Relaxed structures from a DFT study of a Si dangling bond (backed by three O) near the interface of SiO2 on Si0.75Ge0.25(110) strained to Si

They can include metastable forms and reference structures, such as a clean host or a free molecule. Learned potentials proposed many of the starting structures, and made any amorphous part.

A reaction's end (FGe24H7O74Si128), relaxed in r2SCAN:
234
Lattice="10.8886 0 0 0 11.5491 0 -0.1192 0.8476 31.2664" pbc="T T T"
Si 1.505 4.132 0.541
Si 1.496 0.346 0.641
Si 7.983 6.123 0.632
Si 7.948 2.187 0.656
Si 2.875 6.071 0.655
Si 1.468 7.926 0.659
Si 2.732 9.908 0.712
Si 2.885 2.236 0.79
Si 6.703 4.17 0.833
Si 8.077 9.955 0.811
Si 6.642 0.243 0.853
Si 6.709 8.064 0.854
Si 0.003 0.323 2.518
Si 9.505 2.229 2.471
Si 0.024 4.152 2.458
Si 9.498 6.053 2.473
Ge 0.019 7.979 2.576
Si 9.536 9.948 2.631
Si 4.033 6.066 2.698
Si 3.993 9.926 2.7
Si 5.353 0.269 2.781
Si 4.059 2.209 2.787
Ge 5.419 4.15 2.808
Ge 5.395 8.014 2.802
Si 1.243 0.291 4.548
Si 8.163 2.214 4.474
Si 1.289 4.179 4.491
Si 8.203 6.065 4.501
Si 6.786 0.309 4.619
Ge 2.619 2.22 4.643
Si 2.672 6.065 4.594
Si 1.302 7.963 4.612
Ge 2.647 9.921 4.64
Ge 8.183 9.922 4.61
Si 6.86 4.15 4.664
Si 6.824 7.964 4.678
Si 10.852 0.261 6.514
Ge 9.467 2.184 6.486
Ge -0.019 4.165 6.495
Si 4.079 6.057 6.501
Si 9.498 6.102 6.471
Si 5.456 0.273 6.562
Ge 4.075 2.223 6.594
Si 5.469 4.16 6.558
Si -0.024 7.994 6.553
Si 5.432 7.985 6.574
Si 4.081 9.913 6.567
Si 9.513 9.904 6.585
Ge 8.123 6.072 8.428
Ge 1.343 0.277 8.476
Si 6.788 0.276 8.492
Si 2.7 2.231 8.534
Si 8.123 2.2 8.47
Si 1.332 4.117 8.482
Si 6.772 4.113 8.496
Ge 2.715 6.06 8.471
Si 1.335 8.006 8.481
Si 6.748 8.015 8.527
Si 2.736 9.884 8.504
Si 8.144 9.908 8.501
Si 9.485 2.193 10.396
Si -0.016 4.092 10.412
Si 4.072 6.091 10.428
Ge 9.539 6.067 10.406
Si 0.013 8.025 10.436
Si 9.509 9.906 10.419
Si -0.038 11.826 10.441
Ge 5.402 11.82 10.448
Si 4.009 2.208 10.469
Ge 5.413 4.131 10.461
Si 5.426 7.992 10.479
Si 4.032 9.868 10.473
Si 8.127 2.193 12.324
Si 2.675 2.189 12.399
Si 1.314 4.103 12.355
Si 6.777 4.095 12.417
Ge 2.671 6.066 12.35
Ge 8.131 6.054 12.393
Si 1.303 8.021 12.413
Si 6.74 7.993 12.435
Si 2.703 9.902 12.421
Ge 8.157 9.901 12.391
Si 1.34 11.807 12.362
Si 6.77 11.835 12.406
Si 4.049 2.168 14.311
Ge 9.514 2.214 14.254
Si 0.002 4.148 14.301
Si 5.419 4.07 14.336
Ge 4.093 6.064 14.329
Si 9.523 6.06 14.32
Si 5.413 11.823 14.33
Si -0.035 7.978 14.361
Si 5.42 8.03 14.391
Si 4.025 9.917 14.394
Si 9.48 9.864 14.381
Ge 0.011 11.779 14.351
Si 1.446 4.09 16.161
Ge 8.074 6.047 16.215
Si 2.768 2.159 16.269
Ge 8.196 2.188 16.273
Si 6.732 4.085 16.274
Si 2.716 6.027 16.258
Si 8.075 9.904 16.269
Si 1.342 11.839 16.342
Si 6.75 11.822 16.264
Ge 1.294 7.966 16.372
Si 6.689 8.014 16.381
Si 2.703 9.914 16.383
Si 0.183 4.184 18.084
Si 9.509 5.926 18.078
Si 4.103 2.17 18.222
Si 9.659 2.313 18.184
Si 5.429 4.101 18.242
Si 4.024 5.986 18.191
Si 9.393 9.956 18.19
Si 5.444 11.787 18.222
Si 10.656 7.963 18.267
Si -0.047 11.796 18.27
Si 5.288 7.933 18.35
Si 3.997 9.962 18.385
H 3.178 2.16 19.396
O 8.605 2.73 19.384
O 8.601 5.481 19.389
O 1.044 4.329 19.501
O 3.079 6.011 19.538
O 6.42 11.718 19.549
O 6.371 4.1 19.604
O 8.504 10.085 19.578
O 0.85 11.571 19.632
O 6.117 7.64 19.765
O 3.123 10.26 19.764
Si 7.95 4.104 19.95
Si 1.915 5.341 20.428
Si 0.277 7.916 20.548
Si 7.393 10.829 20.484
Si 1.771 10.64 20.59
O 1.01 6.538 21.027
O 1.076 9.247 21.02
H 9.842 7.951 21.198
Si 6.093 8.137 21.302
O 6.6 9.677 21.299
O 8.249 4.072 21.512
O 8.042 11.846 21.553
O 2.556 4.522 21.651
O 4.593 8.127 21.936
O 1.968 11.467 21.953
O 6.979 7.154 22.261
O 3.118 2.107 22.571
O 4.996 3.962 22.59
Si 3.393 3.69 22.724
Si 8.749 4.561 22.949
O 9.193 6.125 22.986
Si 7.709 0.785 23.06
O 6.605 1.961 23.09
Si 2.12 0.979 23.16
O 10.012 3.701 23.443
Si 8.1 7.235 23.45
Si 4.411 8.292 23.541
Si 6.111 3.392 23.633
O 8.404 8.826 23.607
O 9.08 1.262 23.733
O 0.757 1.683 23.683
O 7.413 4.328 23.86
O 3.179 9.252 23.913
O 7.051 11.122 23.869
O 5.794 8.881 24.135
Si 10.238 2.273 24.182
O 2.952 4.067 24.248
O 4.089 6.836 24.195
Si 7.21 9.624 24.414
O 2.762 11.77 24.442
H 0.384 9.264 24.823
O 0.826 10.114 24.858
Si 2.434 10.26 24.945
O 7.837 6.825 25.021
O 5.354 3.303 25.078
Si 3.89 3.83 25.549
Si 3.629 6.722 25.748
O 10.12 2.547 25.787
O 2.03 6.997 25.871
O 7.494 9.673 25.986
O 10.307 7.19 26.103
O 9.096 4.909 26.338
O 3.991 5.249 26.323
Si 8.828 6.506 26.266
F 8.145 11.914 26.352
O 3.247 2.703 26.503
O 4.45 7.849 26.546
O 2.961 10.021 26.46
O 6.041 1.003 26.841
H 6.603 1.796 26.927
Si 9.462 3.458 26.945
Si 0.814 7.068 26.928
Si 6.962 10.932 26.939
O 5.423 10.318 27.108
Si 4.207 9.309 27.222
H 5.192 1.099 27.301
O 8.088 2.864 27.624
O 8.168 7.07 27.625
O 1.389 1.323 27.818
Si 2.64 2.323 27.939
O 0.848 5.775 27.876
O 1.031 8.326 27.902
O 10.458 3.589 28.222
O 7.465 10.831 28.496
O 9.865 12.06 28.605
O 2.165 3.663 28.71
O 9.707 9.453 28.711
O 3.821 1.558 28.773
Si 0.772 4.487 28.821
O 3.942 8.943 28.788
Si 7.49 3.427 29.036
O 7.459 5.017 28.982
Si 7.474 6.621 29.002
Si 0.541 12.146 28.988
O 5.953 2.936 29.11
O 5.958 7.179 29.097
Si 0.376 9.209 29.066
O 1.13 10.643 29.148
Si 8.934 10.822 29.111
Si 4.791 8.039 29.829
Si 4.815 2.135 29.928
O 8.342 2.932 30.328
O 8.356 7.069 30.301
O 0.689 1.371 30.407
O 0.541 4.888 30.371
O 0.491 8.537 30.531
O 3.774 7.04 30.613
O 8.888 10.899 30.725
O 5.527 0.967 30.78
H 3.557 10.782 30.837
O 3.958 3.09 30.897
O 5.512 9.035 30.877
H 5.595 5.053 30.994

A reaction's end (FGe24H7O74Si128), relaxed in r2SCAN:
234
Lattice="10.8886 0 0 0 11.5491 0 -0.1192 0.8476 31.2664" pbc="T T T"
Si 1.51 4.135 0.54
Si 1.481 0.349 0.631
Si 7.925 2.181 0.642
Si 7.962 6.097 0.627
Si 2.874 6.073 0.67
Si 1.477 7.928 0.674
Si 2.726 9.914 0.716
Si 6.633 0.225 0.838
Si 2.892 2.231 0.767
Si 6.676 4.155 0.84
Si 8.062 9.928 0.843
Si 6.695 8.043 0.871
Si -0.001 0.324 2.519
Si 9.494 2.225 2.459
Si 0.021 4.144 2.455
Si 9.491 6.043 2.463
Ge 0.006 7.973 2.573
Si 9.534 9.947 2.645
Si 4.029 6.054 2.71
Si 3.988 9.924 2.702
Si 5.35 0.264 2.774
Si 4.04 2.195 2.783
Ge 5.402 4.134 2.817
Ge 5.38 8.004 2.814
Si 8.159 2.209 4.469
Si 1.279 4.171 4.492
Si 8.197 6.058 4.495
Si 1.234 0.287 4.552
Si 6.78 0.307 4.617
Ge 2.612 2.213 4.646
Si 2.66 6.058 4.598
Si 1.294 7.957 4.61
Ge 2.638 9.917 4.64
Ge 8.176 9.92 4.618
Si 6.855 4.142 4.664
Si 6.82 7.959 4.68
Si 10.845 0.257 6.516
Ge 9.461 2.18 6.484
Ge -0.026 4.16 6.498
Si 4.072 6.053 6.502
Si 9.492 6.098 6.468
Si 5.45 0.27 6.559
Ge 4.07 2.22 6.594
Si 5.464 4.156 6.558
Si 5.427 7.981 6.575
Si 10.857 7.99 6.552
Si 4.075 9.91 6.565
Si 9.507 9.901 6.59
Ge 8.118 6.07 8.427
Ge 1.339 0.275 8.476
Si 6.783 0.274 8.491
Si 2.695 2.229 8.535
Si 8.117 2.198 8.469
Si 1.327 4.115 8.484
Si 6.767 4.111 8.496
Ge 2.71 6.058 8.473
Si 1.33 8.003 8.48
Si 6.742 8.012 8.528
Si 2.731 9.882 8.504
Si 8.138 9.906 8.504
Si 9.481 2.193 10.394
Si -0.02 4.091 10.414
Si 4.068 6.09 10.43
Ge 9.536 6.067 10.406
Si 0.01 8.024 10.436
Si 9.505 9.905 10.42
Ge 5.398 11.82 10.447
Si 10.847 11.825 10.44
Si 4.005 2.208 10.469
Ge 5.409 4.13 10.461
Si 5.422 7.991 10.479
Si 4.028 9.867 10.472
Si 8.124 2.195 12.322
Si 2.672 2.19 12.399
Si 1.311 4.104 12.357
Si 6.774 4.097 12.416
Ge 2.668 6.067 12.354
Ge 8.128 6.055 12.394
Si 1.299 8.022 12.413
Si 6.737 7.993 12.435
Si 2.7 9.902 12.421
Ge 8.154 9.901 12.392
Si 1.337 11.808 12.36
Si 6.767 11.836 12.404
Si 4.048 2.172 14.309
Ge 9.513 2.217 14.252
Si 5.417 4.073 14.335
Si 0.001 4.152 14.305
Ge 4.089 6.066 14.334
Si 9.521 6.062 14.322
Ge 0.008 11.781 14.347
Si 5.411 11.826 14.328
Si -0.037 7.98 14.362
Si 5.418 8.031 14.39
Si 4.023 9.918 14.393
Si 9.478 9.866 14.381
Si 1.444 4.096 16.167
Ge 8.075 6.049 16.219
Si 2.766 2.164 16.266
Ge 8.197 2.194 16.271
Si 6.732 4.088 16.272
Si 2.715 6.033 16.266
Si 8.073 9.907 16.268
Si 1.343 11.844 16.335
Si 6.751 11.828 16.259
Ge 1.29 7.969 16.376
Si 6.688 8.016 16.379
Si 2.7 9.917 16.38
Si 0.188 4.19 18.096
Si 9.508 5.93 18.087
Si 4.1 2.173 18.218
Si 9.661 2.319 18.182
Si 5.426 4.103 18.238
Si 4.024 5.99 18.201
Si 9.398 9.963 18.185
Si 5.445 11.793 18.213
Si 5.287 7.94 18.348
Si 10.653 7.968 18.273
Si -0.043 11.804 18.26
Si 3.999 9.969 18.378
H 3.177 2.161 19.394
O 8.602 2.729 19.38
O 8.599 5.48 19.396
O 1.048 4.334 19.514
O 6.42 11.726 19.541
O 6.367 4.1 19.601
O 3.089 6.004 19.555
O 8.517 10.108 19.577
O 0.857 11.582 19.621
O 6.131 7.662 19.757
O 3.131 10.273 19.76
Si 7.945 4.1 19.949
Si 1.916 5.349 20.445
Si 7.403 10.851 20.476
Si 0.278 7.931 20.555
Si 1.777 10.654 20.581
O 1.01 6.552 21.027
O 1.084 9.262 21.009
H 9.844 7.97 21.204
Si 6.119 8.153 21.294
O 6.622 9.695 21.3
O 8.234 4.058 21.514
O 8.045 11.883 21.538
O 2.542 4.543 21.685
O 4.628 8.138 21.947
O 1.976 11.49 21.937
O 7.011 7.172 22.245
O 3.094 2.133 22.605
O 4.982 3.982 22.621
Si 3.379 3.716 22.764
Si 8.739 4.555 22.945
Si 7.685 0.811 23.041
O 9.198 6.113 22.972
O 6.548 1.949 23.076
Si 2.1 0.988 23.159
O 10.026 3.724 23.427
Si 8.133 7.242 23.434
Si 4.455 8.298 23.552
O 8.452 8.831 23.586
O 0.713 1.66 23.67
Si 6.093 3.382 23.654
O 9.022 1.33 23.752
O 7.1 11.108 23.843
O 7.416 4.299 23.868
O 3.261 9.291 23.924
Si 10.225 2.304 24.177
O 4.13 6.847 24.21
O 5.847 8.867 24.156
O 2.951 4.088 24.292
Si 7.258 9.619 24.381
O 2.702 11.769 24.45
O 0.877 9.799 24.728
Si 2.409 10.239 24.92
O 7.851 6.845 25.005
O 5.343 3.277 25.099
H 0.147 10.285 25.128
Si 3.897 3.831 25.592
O 10.106 2.586 25.784
Si 3.646 6.727 25.756
O 2.045 6.964 25.855
F 9.865 11.35 25.918
O 7.572 9.665 25.97
H 9.002 11.748 25.98
O 10.297 7.194 26.142
O 9.063 4.93 26.342
O 4.041 5.266 26.341
Si 8.819 6.529 26.269
O 7.351 12.161 26.394
O 3.216 2.728 26.544
O 2.893 10.053 26.465
O 4.422 7.901 26.555
H 7.42 1.416 26.942
Si 0.831 7.083 26.906
Si 9.47 3.502 26.951
Si 6.904 10.717 27.002
O 5.335 10.413 27.07
Si 4.128 9.35 27.226
O 8.12 2.848 27.628
O 8.116 7.08 27.616
O 1.31 1.357 27.825
O 0.876 5.804 27.884
O 1.094 8.341 27.878
Si 2.605 2.312 27.968
O 10.455 3.638 28.227
O 7.475 10.626 28.512
O 9.798 12.004 28.636
O 2.15 3.662 28.748
O 9.747 9.379 28.723
Si 0.78 4.521 28.83
O 3.94 9.003 28.802
O 3.709 1.514 28.852
O 7.359 4.999 28.92
Si 7.437 3.408 29.007
Si 7.421 6.602 28.983
Si 0.489 12.146 28.991
O 5.926 2.85 29.055
O 5.92 7.2 29.082
Si 0.429 9.191 29.057
O 1.118 10.657 29.136
Si 8.944 10.712 29.149
Si 4.77 8.063 29.833
Si 4.79 2.083 29.91
O 8.3 2.955 30.308
O 8.312 7.017 30.287
O 0.618 1.353 30.421
O 0.533 4.924 30.379
O 0.553 8.519 30.518
O 3.748 7.067 30.608
O 5.526 0.924 30.765
H 3.549 10.775 30.841
O 8.877 10.803 30.752
O 4.006 3.073 30.92
O 5.509 9.04 30.885
H 5.576 5.054 30.993

A reaction's end (FGe24H7O74Si128), relaxed in r2SCAN:
234
Lattice="10.8886 0 0 0 11.5491 0 -0.1192 0.8476 31.2664" pbc="T T T"
Si 1.518 0.329 0.64
Si 7.955 2.158 0.641
Si 1.51 4.086 0.567
Si 7.971 6.091 0.628
Si 1.481 7.896 0.626
Si 2.859 6.019 0.717
Si 2.742 9.881 0.698
Si 6.64 0.221 0.846
Si 2.923 2.21 0.785
Si 6.706 4.134 0.834
Si 6.696 8.036 0.825
Si 8.073 9.934 0.812
Si 0.012 0.295 2.513
Si 9.505 2.194 2.466
Si 0.016 4.116 2.463
Si 9.5 6.028 2.461
Ge 0.025 7.951 2.55
Si 9.539 9.918 2.628
Si 4.033 6.049 2.737
Si 3.994 9.906 2.693
Si 5.358 0.247 2.78
Si 4.064 2.185 2.797
Ge 5.417 4.128 2.807
Ge 5.4 7.997 2.792
Si 1.243 0.267 4.548
Si 8.163 2.189 4.47
Si 1.287 4.157 4.494
Si 8.207 6.045 4.493
Si 6.789 0.284 4.619
Ge 2.618 2.198 4.646
Si 2.668 6.045 4.619
Si 1.301 7.943 4.601
Ge 2.649 9.899 4.635
Ge 8.19 9.9 4.611
Si 6.865 4.129 4.659
Si 6.827 7.944 4.67
Si 10.854 0.243 6.514
Ge 9.468 2.166 6.483
Ge -0.019 4.147 6.497
Si 4.082 6.04 6.514
Si 9.5 6.086 6.466
Si -0.022 7.978 6.546
Si 5.458 0.254 6.56
Ge 4.078 2.205 6.593
Si 5.472 4.141 6.554
Si 5.436 7.968 6.57
Si 4.082 9.895 6.563
Si 9.515 9.887 6.586
Ge 8.125 6.059 8.423
Ge 1.346 0.264 8.475
Si 6.79 0.262 8.491
Si 2.702 2.218 8.534
Si 8.125 2.186 8.469
Si 1.334 4.103 8.482
Si 6.775 4.099 8.493
Ge 2.717 6.046 8.479
Si 1.338 7.992 8.476
Si 6.749 8.002 8.525
Si 2.738 9.87 8.502
Si 8.146 9.895 8.501
Si 9.487 2.183 10.395
Si -0.014 4.082 10.411
Si 4.075 6.081 10.433
Ge 9.541 6.058 10.4
Si 0.016 8.015 10.431
Si 9.512 9.896 10.417
Si -0.035 11.816 10.441
Ge 5.404 11.811 10.446
Si 4.011 2.198 10.469
Ge 5.416 4.12 10.46
Si 5.428 7.983 10.479
Si 4.034 9.859 10.471
Si 8.13 2.187 12.324
Si 2.677 2.183 12.398
Si 1.316 4.097 12.353
Si 6.78 4.089 12.415
Ge 8.132 6.049 12.387
Ge 2.674 6.06 12.353
Si 1.306 8.015 12.408
Si 6.742 7.989 12.436
Si 2.705 9.896 12.421
Ge 8.16 9.895 12.388
Si 1.342 11.802 12.364
Si 6.773 11.829 12.403
Si 4.052 2.165 14.31
Ge 9.515 2.212 14.257
Si 0.003 4.146 14.298
Si 5.422 4.067 14.334
Ge 4.098 6.061 14.33
Si 9.526 6.059 14.312
Si 5.416 11.82 14.326
Si -0.032 7.976 14.356
Si 5.423 8.029 14.396
Si 4.027 9.916 14.394
Si 9.483 9.862 14.376
Ge 0.013 11.777 14.355
Si 1.45 4.091 16.156
Ge 8.075 6.05 16.203
Si 2.77 2.16 16.268
Ge 8.196 2.188 16.277
Si 6.735 4.087 16.273
Si 2.721 6.028 16.257
Si 8.079 9.905 16.264
Si 6.751 11.821 16.26
Ge 1.303 7.968 16.366
Si 6.69 8.017 16.39
Si 2.704 9.92 16.383
Si 1.341 11.842 16.35
Si 0.183 4.186 18.075
Si 9.514 5.934 18.06
Si 4.106 2.177 18.22
Si 9.658 2.319 18.19
Si 5.432 4.109 18.242
Si 4.025 5.993 18.192
Si 9.401 9.955 18.181
Si 5.448 11.794 18.218
Si 10.666 7.966 18.258
Si -0.046 11.801 18.284
Si 5.28 7.945 18.361
Si 3.994 9.974 18.388
H 3.182 2.163 19.394
O 8.615 2.751 19.394
O 8.593 5.505 19.365
O 1.044 4.33 19.492
O 3.076 6.018 19.537
O 6.434 11.733 19.538
O 6.374 4.111 19.604
O 8.496 10.065 19.561
O 0.843 11.577 19.654
O 6.078 7.664 19.798
O 3.12 10.275 19.769
Si 7.954 4.129 19.943
Si 1.913 5.34 20.422
Si 0.278 7.913 20.541
Si 7.41 10.842 20.468
Si 1.769 10.641 20.602
O 1.003 6.533 21.025
O 1.079 9.241 21.021
H 9.841 7.953 21.187
Si 6.064 8.186 21.324
O 6.606 9.713 21.306
O 8.264 4.131 21.503
O 8.1 11.863 21.509
O 2.554 4.513 21.639
O 4.57 8.217 21.974
O 1.96 11.447 21.982
O 6.934 7.202 22.297
O 3.146 2.09 22.522
O 5.004 3.976 22.562
Si 3.407 3.677 22.697
Si 8.747 4.614 22.945
Si 7.75 0.829 23.004
O 6.661 2.013 23.003
O 9.17 6.184 23.005
Si 2.146 0.989 23.159
O 10.025 3.761 23.425
Si 8.065 7.279 23.474
Si 6.125 3.406 23.602
Si 4.386 8.337 23.583
O 8.373 8.87 23.637
O 9.123 1.298 23.693
O 0.79 1.727 23.67
O 7.066 11.177 23.803
O 7.415 4.361 23.852
O 3.14 9.269 23.989
Si 10.269 2.33 24.144
O 2.957 4.018 24.224
O 4.076 6.856 24.182
O 5.756 8.957 24.194
Si 7.18 9.705 24.404
O 2.791 11.812 24.46
H 0.463 9.337 24.867
O 5.365 3.266 25.034
O 7.792 6.864 25.039
Si 2.497 10.325 25.042
O 0.878 10.175 25.08
Si 3.904 3.771 25.524
Si 3.569 6.665 25.715
O 10.134 2.588 25.761
O 1.963 6.927 25.813
O 7.491 9.816 25.973
O 10.264 7.225 26.116
O 9.088 4.949 26.321
O 3.971 5.203 26.276
Si 8.789 6.543 26.275
O 8.17 12.111 26.332
H 9.092 11.839 26.406
O 3.258 2.663 26.486
O 3.129 10.116 26.524
O 4.333 7.773 26.575
F 5.866 12.085 26.627
H 8.096 1.406 26.828
Si 9.515 3.528 26.931
Si 0.79 7.091 26.908
Si 6.784 10.843 27.05
Si 4.161 9.176 27.358
O 5.562 9.87 27.539
O 8.179 2.85 27.613
O 8.114 7.086 27.633
O 1.379 1.358 27.806
O 1.028 8.402 27.808
Si 2.667 2.321 27.932
O 0.846 5.862 27.937
O 10.515 3.645 28.19
O 7.506 10.975 28.513
O 9.898 12.068 28.583
O 2.208 3.703 28.662
O 9.713 9.478 28.713
O 3.748 1.537 28.848
Si 0.825 4.526 28.82
O 7.46 4.973 28.92
O 3.739 8.727 28.874
Si 7.487 3.381 29.005
Si 7.431 6.575 28.997
Si 0.397 9.224 29.032
Si 0.576 12.165 28.988
O 5.964 2.873 29.075
O 5.902 7.088 29.111
O 1.148 10.657 29.141
Si 8.958 10.85 29.14
Si 4.82 2.099 29.913
Si 4.738 7.928 29.873
O 8.34 2.91 30.309
O 8.324 7.021 30.289
O 0.693 1.374 30.413
O 0.577 4.867 30.38
O 0.534 8.509 30.475
O 3.819 6.899 30.727
O 8.924 10.918 30.748
O 5.529 0.934 30.778
H 3.575 10.759 30.831
O 4.016 3.083 30.918
O 5.486 8.98 30.853
H 5.624 5.009 30.975

A reaction's end (FGe24H7O74Si128), relaxed in r2SCAN:
234
Lattice="10.8886 0 0 0 11.5491 0 -0.1192 0.8476 31.2664" pbc="T T T"
Si 1.519 4.102 0.544
Si 1.502 0.321 0.617
Si 7.949 2.164 0.649
Si 7.976 6.084 0.634
Si 2.877 6.036 0.695
Si 1.484 7.901 0.67
Si 2.742 9.885 0.71
Si 6.651 0.213 0.849
Si 2.907 2.203 0.767
Si 6.697 4.137 0.841
Si 6.718 8.039 0.84
Si 8.093 9.931 0.813
Si 0.015 0.301 2.506
Si 9.51 2.202 2.464
Si 0.03 4.122 2.454
Si 9.506 6.027 2.465
Ge 0.027 7.952 2.579
Si 9.55 9.924 2.632
Si 4.041 6.047 2.723
Si 4 9.907 2.698
Si 5.361 0.249 2.777
Si 4.053 2.18 2.783
Ge 5.412 4.121 2.812
Ge 5.405 7.997 2.794
Si 1.247 0.27 4.543
Si 8.17 2.192 4.469
Si 1.294 4.159 4.489
Si 8.208 6.043 4.493
Si 6.792 0.29 4.616
Ge 2.622 2.198 4.643
Si 2.675 6.046 4.609
Si 1.308 7.943 4.616
Ge 2.652 9.902 4.637
Ge 8.191 9.904 4.608
Si 6.865 4.127 4.66
Si 6.832 7.945 4.671
Si 10.857 0.244 6.509
Ge 9.473 2.168 6.481
Ge -0.014 4.149 6.492
Si 4.087 6.041 6.509
Si 9.502 6.086 6.465
Si 5.462 0.257 6.558
Ge 4.081 2.207 6.59
Si 5.475 4.142 6.556
Si -0.021 7.978 6.553
Si 5.439 7.97 6.569
Si 4.087 9.897 6.563
Si 9.518 9.889 6.584
Ge 8.127 6.059 8.421
Ge 1.349 0.265 8.47
Si 6.793 0.264 8.488
Si 2.705 2.219 8.53
Si 8.128 2.188 8.466
Si 1.338 4.105 8.478
Si 6.777 4.1 8.494
Ge 2.721 6.048 8.477
Si 1.341 7.993 8.479
Si 6.752 8.003 8.524
Si 2.741 9.872 8.5
Si 8.149 9.896 8.499
Si 9.49 2.185 10.39
Si -0.011 4.084 10.405
Si 4.078 6.082 10.434
Ge 9.544 6.059 10.397
Si 0.019 8.016 10.432
Si 9.515 9.897 10.415
Si -0.033 11.817 10.435
Ge 5.407 11.812 10.442
Si 4.013 2.199 10.465
Ge 5.418 4.122 10.46
Si 5.431 7.984 10.478
Si 4.037 9.86 10.468
Si 8.133 2.189 12.317
Si 1.319 4.099 12.348
Si 2.678 2.184 12.394
Si 6.782 4.092 12.414
Ge 2.678 6.061 12.357
Ge 8.135 6.05 12.382
Si 1.308 8.016 12.408
Si 6.744 7.989 12.436
Si 2.707 9.896 12.416
Ge 8.163 9.895 12.388
Si 1.344 11.802 12.357
Si 6.777 11.831 12.398
Ge 9.521 2.214 14.246
Si 4.056 2.169 14.303
Si 5.425 4.07 14.334
Si 0.007 4.15 14.292
Ge 4.098 6.063 14.34
Si 9.527 6.061 14.306
Ge 0.014 11.777 14.345
Si 5.416 11.821 14.316
Si -0.028 7.977 14.355
Si 5.423 8.029 14.395
Si 4.029 9.916 14.387
Si 9.483 9.86 14.379
Si 1.456 4.097 16.149
Ge 8.072 6.053 16.194
Si 6.752 11.822 16.246
Si 2.777 2.166 16.26
Ge 8.198 2.187 16.26
Si 6.739 4.086 16.271
Si 2.728 6.032 16.279
Si 8.071 9.9 16.264
Si 1.352 11.847 16.33
Ge 1.305 7.97 16.366
Si 6.68 8.013 16.394
Si 2.709 9.921 16.376
Si 9.513 5.938 18.046
Si 0.178 4.188 18.057
Si 4.109 2.178 18.215
Si 9.661 2.317 18.165
Si 5.444 4.104 18.246
Si 4.03 5.979 18.227
Si 9.407 9.966 18.171
Si 5.452 11.799 18.204
Si 10.663 7.969 18.252
Si -0.039 11.805 18.25
Si 5.273 7.946 18.378
Si 3.998 9.979 18.381
O 8.587 5.503 19.346
H 3.185 2.162 19.388
O 8.614 2.744 19.367
O 1.028 4.327 19.478
O 6.445 11.748 19.518
O 6.382 4.101 19.613
O 3.109 5.946 19.592
O 8.536 10.12 19.568
O 0.842 11.568 19.62
O 6.085 7.701 19.812
O 3.128 10.291 19.76
Si 7.967 4.122 19.931
Si 1.896 5.306 20.441
Si 0.284 7.912 20.532
Si 7.435 10.891 20.462
Si 1.767 10.646 20.582
O 1.006 6.529 21.014
O 1.097 9.236 20.999
H 9.85 7.961 21.18
Si 6.09 8.237 21.335
O 6.654 9.753 21.307
O 8.322 4.118 21.482
O 8.094 11.944 21.495
O 2.45 4.444 21.678
O 1.934 11.471 21.948
O 4.607 8.293 22
O 6.947 7.252 22.315
O 4.916 3.98 22.559
O 3.111 2.055 22.665
Si 3.331 3.654 22.753
Si 8.713 4.659 22.931
Si 7.711 0.881 22.991
O 6.61 2.054 22.997
O 9.166 6.22 22.977
Si 2.01 0.98 23.167
O 0.666 1.816 23.517
O 9.95 3.831 23.52
Si 8.077 7.308 23.492
Si 6.069 3.453 23.58
Si 4.436 8.402 23.61
O 8.414 8.888 23.681
O 9.024 1.365 23.767
O 7.335 4.447 23.773
O 7.098 11.188 23.772
O 3.196 9.341 23.991
Si 10.203 2.372 24.164
O 4.12 6.916 24.205
O 5.816 8.975 24.249
O 2.926 4.071 24.277
Si 7.23 9.749 24.422
O 2.325 11.746 24.535
H 0.446 8.886 24.793
O 0.725 9.791 24.94
F 4.785 12.149 24.895
O 5.364 3.355 25.048
Si 2.287 10.211 25.014
O 7.825 6.856 25.052
H 5.477 0.895 25.473
Si 3.898 3.832 25.559
Si 3.614 6.73 25.736
O 10.146 2.558 25.79
O 2.008 6.987 25.829
O 7.569 9.931 25.995
O 10.299 7.154 26.124
O 3.996 5.269 26.31
Si 8.812 6.495 26.285
O 9.058 4.895 26.359
O 6.651 0.829 26.545
O 3.279 2.718 26.533
O 2.849 10.033 26.536
O 4.373 7.868 26.585
H 7.203 1.548 26.906
Si 0.82 7.03 26.921
Si 9.49 3.461 26.957
Si 6.776 10.847 27.07
Si 4.054 9.283 27.303
O 5.31 10.267 27.266
O 8.14 2.8 27.63
O 8.144 7.07 27.637
O 1.392 1.306 27.791
O 0.904 5.725 27.845
Si 2.668 2.281 27.946
O 1.037 8.27 27.92
O 10.473 3.59 28.236
O 7.506 10.834 28.504
O 9.883 12.012 28.553
O 2.18 3.613 28.741
O 9.715 9.407 28.73
O 3.766 1.489 28.84
Si 0.809 4.463 28.826
O 7.416 4.971 28.915
O 3.832 8.867 28.861
Si 7.473 3.38 29.014
Si 7.438 6.574 28.994
Si 0.562 12.116 28.959
O 5.955 2.857 29.081
O 5.925 7.149 29.085
Si 0.392 9.168 29.074
O 1.138 10.608 29.13
Si 8.974 10.789 29.124
Si 4.821 2.068 29.915
Si 4.767 7.989 29.855
O 8.335 2.928 30.317
O 8.328 6.998 30.294
O 0.674 1.326 30.389
O 0.567 4.897 30.366
O 0.505 8.511 30.543
O 3.804 6.972 30.674
O 8.917 10.896 30.73
O 5.548 0.909 30.775
H 3.57 10.749 30.839
O 4.017 3.051 30.918
O 5.522 9.008 30.858
H 5.611 5.023 30.983
